formula; method; defect formation energy E_form, taking the atom in crystalline silicon as the reference [eV]
Si diffusion step along Si(0)-Si(II)-O at the Si(001)-SiO2 boundary (structure A, entry 35, 2.37 Å Si-Si bond, 142° Si-O-Si angle); HSE06 (VASP, on relaxed structures); 4.22